Within optPBE-vdW, Au3 Pt1 [Pmm2, #25] is found to have a DOS near EF (about ±0.4 eV) of 0.463 states/eV per atom.